Relaxed structures from a DFT study of Ni on Ta's site at the 1/2⟨111⟩ edge dislocation in Ta (Im-3m)

They can include metastable forms and reference structures, such as a clean host or a free molecule. Learned potentials proposed many of the starting structures, and made any amorphous part.

The defect in the perfect supercell (NiTa215), relaxed in PBEsol with the first 40 atoms held:
216
Lattice="22.7373 0 0 11.3687 20.8855 4.0194 0 0 8.0389" pbc="T T T"
Ta 14.211 0 0
Ta 15.158 0 2.68
Ta 15.158 9.283 2.68
Ta 9.474 13.924 2.68
Ta 12.316 13.924 2.68
Ta 15.158 13.924 2.68
Ta 18 13.924 2.68
Ta 14.211 2.321 4.019
Ta 14.211 6.962 4.019
Ta 14.211 11.603 4.019
Ta 22.737 16.244 4.019
Ta 25.58 16.244 4.019
Ta 28.422 16.244 4.019
Ta 13.263 0 5.359
Ta 13.263 9.283 5.359
Ta 10.421 13.924 5.359
Ta 13.263 13.924 5.359
Ta 16.106 13.924 5.359
Ta 18.948 13.924 5.359
Ta 24.632 18.565 5.359
Ta 27.474 18.565 5.359
Ta 12.316 11.603 6.699
Ta 15.158 11.603 6.699
Ta 20.843 16.244 6.699
Ta 23.685 16.244 6.699
Ta 26.527 16.244 6.699
Ta 29.369 16.244 6.699
Ta 14.211 9.283 8.039
Ta 11.369 13.924 8.039
Ta 14.211 13.924 8.039
Ta 17.053 13.924 8.039
Ta 25.58 18.565 8.039
Ta 13.263 11.603 9.379
Ta 16.106 11.603 9.379
Ta 21.79 16.244 9.379
Ta 24.632 16.244 9.379
Ta 27.474 16.244 9.379
Ta 30.316 16.244 9.379
Ta 23.685 18.565 10.719
Ta 26.527 18.565 10.719
Ta 17.057 0.003 0.001
Ta 19.903 0.007 0.002
Ta 4.739 2.319 1.347
Ta 7.564 2.329 1.334
Ta 10.414 2.321 1.337
Ta 13.263 2.322 1.338
Ta 16.109 2.321 1.341
Ta 18.957 2.326 1.343
Ta 21.811 2.333 1.341
Ta 1.914 2.359 1.325
Ta 4.738 6.958 1.342
Ta 13.263 6.96 1.339
Ta 16.109 6.961 1.341
Ta 18.957 6.958 1.342
Ta 21.81 6.951 1.34
Ta 0.954 0.02 2.676
Ta 3.782 0.021 2.677
Ta 6.634 0 2.687
Ta 9.47 0.002 2.68
Ta 12.313 0.002 2.679
Ta 18.006 0.004 2.679
Ta 20.85 0.006 2.679
Ta 3.776 4.64 2.65
Ta 6.618 4.64 2.658
Ta 9.466 4.641 2.674
Ta 12.313 4.641 2.678
Ta 15.16 4.641 2.679
Ta 18.011 4.643 2.684
Ta 20.864 4.641 2.677
Ta 23.691 4.64 2.695
Ta 6.633 9.282 2.684
Ta 9.47 9.28 2.68
Ta 12.313 9.281 2.679
Ta 18.005 9.28 2.68
Ta 20.849 9.278 2.678
Ta 23.694 9.259 2.674
Ta 26.523 9.261 2.675
Ta 20.843 13.923 2.679
Ta 23.686 13.919 2.68
Ta 26.526 13.918 2.679
Ta 29.367 13.92 2.681
Ta 2.842 2.341 4.021
Ta 5.666 2.336 4.022
Ta 8.514 2.324 4.016
Ta 11.364 2.323 4.018
Ta 17.058 2.323 4.021
Ta 19.908 2.325 4.023
Ta 22.755 2.336 4.019
Ta 5.667 6.946 4.019
Ta 22.756 6.946 4.017
Ta 25.579 6.942 4.018
Ta 8.514 6.957 4.016
Ta 11.363 6.96 4.018
Ta 17.058 6.96 4.021
Ta 19.908 6.958 4.022
Ta 8.522 11.599 4.019
Ta 11.367 11.602 4.02
Ta 17.055 11.603 4.018
Ta 19.899 11.599 4.019
Ta 22.74 11.597 4.016
Ta 25.579 11.59 4.019
Ta 28.418 11.597 4.022
Ta 11.369 16.248 4.019
Ta 14.21 16.25 4.019
Ta 17.051 16.248 4.02
Ta 19.894 16.247 4.02
Ta 31.264 16.246 4.019
Ta 4.731 4.643 5.344
Ta 1.899 0.021 5.363
Ta 4.727 0.023 5.365
Ta 7.573 0.004 5.361
Ta 10.417 0.003 5.359
Ta 16.108 0.002 5.359
Ta 18.951 0.002 5.359
Ta 21.789 0 5.355
Ta 7.558 4.641 5.362
Ta 10.411 4.64 5.355
Ta 13.262 4.641 5.359
Ta 16.109 4.642 5.361
Ta 18.956 4.642 5.365
Ta 21.804 4.642 5.381
Ta 24.646 4.642 5.389
Ta 7.572 9.276 5.36
Ta 10.416 9.279 5.359
Ta 16.108 9.281 5.36
Ta 18.951 9.28 5.359
Ta 21.788 9.283 5.352
Ta 24.639 9.261 5.362
Ta 27.468 9.263 5.362
Ta 7.579 13.923 5.36
Ta 21.792 13.921 5.358
Ta 24.633 13.919 5.36
Ta 27.474 13.919 5.359
Ta 10.425 18.572 5.358
Ta 13.264 18.577 5.358
Ta 16.103 18.575 5.36
Ta 18.945 18.568 5.361
Ta 21.788 18.566 5.359
Ta 30.318 18.567 5.36
Ta 6.611 2.331 6.699
Ta 9.465 2.324 6.696
Ta 12.313 2.321 6.698
Ta 15.159 2.322 6.7
Ta 18.009 2.323 6.701
Ta 20.858 2.331 6.707
Ta 23.683 2.324 6.696
Ta 3.771 2.364 6.719
Ta 3.771 6.924 6.714
Ta 6.611 6.949 6.698
Ta 9.465 6.956 6.696
Ta 12.313 6.961 6.698
Ta 15.159 6.961 6.701
Ta 18.008 6.961 6.701
Ta 20.857 6.953 6.705
Ta 23.683 6.963 6.692
Ta 6.628 11.596 6.7
Ta 9.472 11.601 6.699
Ta 18.002 11.602 6.699
Ta 20.845 11.6 6.697
Ta 23.687 11.593 6.698
Ta 26.526 11.591 6.7
Ta 9.474 16.244 6.698
Ta 12.316 16.249 6.699
Ta 15.157 16.249 6.698
Ta 17.999 16.247 6.7
Ta 0.01 0.017 8.041
Ta 2.842 0.025 8.039
Ta 5.672 0.017 8.038
Ta 8.52 0.006 8.038
Ta 11.366 0.002 8.038
Ni 2.842 4.641 8.039
Ta 5.636 4.638 8.033
Ta 8.506 4.64 8.036
Ta 11.361 4.641 8.035
Ta 14.211 4.641 8.039
Ta 17.061 4.642 8.042
Ta 19.916 4.642 8.041
Ta 22.786 4.644 8.045
Ta 5.674 9.265 8.037
Ta 8.519 9.276 8.037
Ta 11.365 9.28 8.038
Ta 17.056 9.281 8.04
Ta 19.902 9.277 8.039
Ta 22.749 9.266 8.04
Ta 25.58 9.257 8.038
Ta 8.526 13.922 8.04
Ta 19.896 13.921 8.038
Ta 22.74 13.92 8.038
Ta 25.58 13.918 8.039
Ta 28.421 13.919 8.04
Ta 11.372 18.571 8.037
Ta 14.211 18.578 8.039
Ta 17.05 18.571 8.042
Ta 19.892 18.569 8.039
Ta 22.736 18.565 8.04
Ta 28.424 18.566 8.038
Ta 31.268 18.569 8.039
Ta 24.651 6.919 9.359
Ta 7.563 6.952 9.371
Ta 10.413 6.96 9.376
Ta 7.577 11.601 9.378
Ta 10.42 11.602 9.379
Ta 18.951 11.601 9.379
Ta 21.794 11.596 9.375
Ta 24.634 11.591 9.378
Ta 27.473 11.592 9.379
Ta 10.423 16.247 9.378
Ta 13.264 16.25 9.379
Ta 16.104 16.249 9.378
Ta 18.947 16.245 9.379
Ta 12.317 18.576 10.718
Ta 15.156 18.577 10.719
Ta 17.996 18.572 10.722
Ta 20.84 18.567 10.719
Ta 29.37 18.566 10.718
Ta 32.213 18.567 10.72
